DFT results

According to TASK, an O vacancy with added H near the interface of orthorhombic HfO2(100) on amorphous SiO2 (0.7 Å into the orthorhombic HfO2 from interface 1) (remark: one site in one model; the same calculation in HSE06 missed its lab check) has an ε(+1/-1) − E_VBM (orthorhombic HfO₂) of 5.25 eV.